Computed values

[r²SCAN with semicore states] amorphous InGaZnO4 (cooled at 270 K/ps), O atom (bonded to 3 In and 1 Zn at 2.06 to 2.19 Å), defect-free, quenched sample 3 (remark: such values missed their lab check; a learned potential made the glass): quadrupole coupling C_Q of ¹⁷O = 3.31 MHz
[HSE06 on r²SCAN geometries] a-Ga2O3, O atom (bonded to 3 Ga; to 4 Ga without the defect; 3.20 Å from the defect) at interstitial H (charge -1; as a hydroxyl; nearest metals Ga at 2.0 Å, Ga at 2.5 Å, Ga at 2.5 Å, Ga at 3.1 Å and Ga at 3.7 Å) (remark: such values missed their lab check; a learned potential made the glass; metals trap two of the electrons, and in HSE06 such forms are almost never as stable as charge +1): quadrupole coupling C_Q of ¹⁷O = 3.79 MHz
[LAK on r²SCAN geometries] amorphous GaZnO_x (Ga/Zn = 1/1), O atom (bonded to 2 Ga and 1 Zn at 1.85 to 2.10 Å), undefected host, quenched structure no. 2 (remark: such values missed their lab check; a learned potential made the glass): quadrupole coupling C_Q of ¹⁷O = 4.92 MHz
[LAK on r²SCAN geometries] amorphous In-Ga oxide (In:Ga = 1:1), O atom (bonded to 3 In and 1 Ga; 3.67 Å from the defect) at interstitial H (charge -1; as H on metal; nearest metals In at 1.9 Å, In at 2.3 Å, In at 2.7 Å, In at 3.2 Å and Ga at 3.4 Å) (remark: such values missed their lab check; a learned potential made the glass; usually not the lowest form at this charge): quadrupole coupling C_Q of ¹⁷O = 2.81 MHz
[HSE06 on r²SCAN geometries] amorphous oxide with a metal composition of In:Ga:Zn = 5:1:3, O atom (bonded to 1 In and 3 Zn at 1.96 to 2.20 Å), undefected host, quenched structure no. 4 (remark: such values missed their lab check; a learned potential made the glass; the sign means little, as η is near 1): quadrupole coupling C_Q of ¹⁷O = -2.32 MHz
[DFT-r2SCAN] amorphous oxide with a metal composition of In:Ga:Zn = 1:1:2, O atom (neighbours Ga at 1.79 Å (which has 4 O), Zn at 1.86 Å (4 O), Zn at 1.95 Å (3 O); 2.41 Å from the defect) at an O vacancy holding two H (charge 0; as two H on metals; the missing O was bonded to 1 In, 1 Ga and 2 Zn; nearest metals In at 1.9 Å, Zn at 2.4 Å, Zn at 2.4 Å, Ga at 2.7 Å and Zn at 3.4 Å) (remark: such values missed their lab check; a learned potential made the glass; includes a lasting rearrangement of the glass): quadrupole coupling C_Q of ¹⁷O = 5.32 MHz, field-gradient asymmetry η = 0.47
[DFT-r2SCAN] amorphous oxide with a metal composition of In:Ga:Zn = 5:1:6, O atom (bonded to 3 In and 1 Zn; to 3 In without the defect; 3.36 Å from the defect) at an O vacancy holding one H (charge -1; as H on metal; the missing O was bonded to 4 In; nearest metals In at 1.7 Å, In at 2.2 Å, In at 2.3 Å, In at 2.6 Å and In at 3.7 Å) (remark: such values missed their lab check; a learned potential made the glass; it may ionize in a larger cell; metals trap two of the electrons, and in HSE06 such forms are almost never as stable as charge +1): quadrupole coupling C_Q of ¹⁷O = -2.70 MHz, field-gradient asymmetry η = 0.83
[HSE06 on r²SCAN geometries] amorphous GaZnO_x (Ga/Zn = 1/5), O atom (bonded to 1 Ga and 2 Zn; 2.93 Å from the defect) at interstitial H (charge -1; as a hydroxyl; nearest metals Zn at 2.5 Å, Zn at 2.5 Å, Zn at 2.6 Å, Zn at 2.6 Å and Zn at 3.1 Å) (remark: such values missed their lab check; a learned potential made the glass; metals trap two of the electrons, and in HSE06 such forms are almost never as stable as charge +1; includes a lasting rearrangement of the glass; the sign means little, as η is near 1): quadrupole coupling C_Q of ¹⁷O = -3.95 MHz
[HSE06 on r²SCAN geometries] amorphous InZnO_x (In/Zn = 5/1), O atom (bonded to 3 In; 2.87 Å from the defect) at an O vacancy holding two H (charge +2; as one H on metal and a hydroxyl; the missing O was bonded to 4 In and 1 Zn; nearest metals Zn at 2.0 Å, In at 2.3 Å, In at 2.6 Å, In at 2.7 Å and In at 2.8 Å) (remark: such values missed their lab check; a learned potential made the glass): quadrupole coupling C_Q of ¹⁷O = 5.50 MHz
[LAK on r²SCAN geometries] amorphous oxide with a metal composition of In:Ga:Zn = 2:2:1, O atom (bonded to 3 In and 1 Zn at 1.99 to 2.17 Å), undefected host, quenched structure no. 6 (remark: such values missed their lab check; a learned potential made the glass): quadrupole coupling C_Q of ¹⁷O = 1.77 MHz
[LAK on r²SCAN geometries] amorphous In2O3, O atom (bonded to 4 In; 3.25 Å from the defect) at an O vacancy holding one H (charge +1; as H on metal; the missing O was bonded to 3 In; nearest metals In at 2.2 Å, In at 2.2 Å, In at 2.3 Å, In at 3.8 Å and In at 3.8 Å) (remark: such values missed their lab check; a learned potential made the glass): quadrupole coupling C_Q of ¹⁷O = 3.15 MHz
[HSE06 on r²SCAN geometries] amorphous oxide with a metal composition of In:Ga:Zn = 10:1:1, O atom (bonded to 3 In and 1 Zn; 3.12 Å from the defect) at an O vacancy holding two H (charge 0; as two H on metals; the missing O was bonded to 2 In, 1 Ga and 1 Zn; nearest metals Ga at 2.2 Å, Zn at 2.2 Å, In at 2.2 Å, In at 2.3 Å and In at 3.6 Å) (remark: such values missed their lab check; a learned potential made the glass): quadrupole coupling C_Q of ¹⁷O = -1.30 MHz
[HSE06 on r²SCAN geometries] amorphous In-Zn oxide (In:Zn = 1:5), O atom (bonded to 1 In and 2 Zn; to 1 In and 3 Zn without the defect; 3.56 Å from the defect) at an O vacancy holding two H (charge 0; as two H on metals; the missing O was bonded to 3 In; nearest metals In at 2.0 Å, In at 2.3 Å, In at 2.8 Å, Zn at 3.5 Å and Zn at 3.6 Å) (remark: such values missed their lab check; a learned potential made the glass): quadrupole coupling C_Q of ¹⁷O = 4.19 MHz
[LAK on r²SCAN geometries] amorphous In-Ga-Zn oxide (In:Ga:Zn = 1:3:6), O atom (bonded to 1 In, 1 Ga and 2 Zn; 3.08 Å from the defect) at interstitial H (charge -1; as a hydroxyl; nearest metals Zn at 2.4 Å, Zn at 2.7 Å, In at 2.7 Å, In at 2.7 Å and In at 2.8 Å) (remark: such values missed their lab check; a learned potential made the glass; metals trap two of the electrons, and in HSE06 such forms are almost never as stable as charge +1; includes a lasting rearrangement of the glass): quadrupole coupling C_Q of ¹⁷O = -2.00 MHz
[DFT-r2SCAN] amorphous oxide with a metal composition of In:Ga:Zn = 1:1:4, O atom (of a hydroxyl; neighbours Zn at 2.02 Å (which has 4 O), In at 2.10 Å (4 O), Zn at 2.34 Å (5 O); H at 1.009 Å; 1.01 Å from the defect) at interstitial H (charge -1; as a hydroxyl; nearest metals In at 2.5 Å, Zn at 2.7 Å, Zn at 2.7 Å, Zn at 2.7 Å and Zn at 2.7 Å) (remark: such values missed their lab check; a learned potential made the glass; metals trap two of the electrons, and in HSE06 such forms are almost never as stable as charge +1; includes a lasting rearrangement of the glass; the sign means little, as η is near 1): quadrupole coupling C_Q of ¹⁷O = 4.69 MHz, field-gradient asymmetry η = 0.89
[DFT-r2SCAN] amorphous InGaO_x (In/Ga = 1/2), O atom (bonded to 1 In and 2 Ga; 3.11 Å from the defect) at an O vacancy holding one H (charge -1; as H on metal; the missing O was bonded to 1 In and 3 Ga; nearest metals In at 2.0 Å, Ga at 2.1 Å, Ga at 2.2 Å, Ga at 2.4 Å and Ga at 3.2 Å) (remark: such values missed their lab check; a learned potential made the glass; metals trap two of the electrons, and in HSE06 such forms are almost never as stable as charge +1): quadrupole coupling C_Q of ¹⁷O = 4.57 MHz, field-gradient asymmetry η = 0.31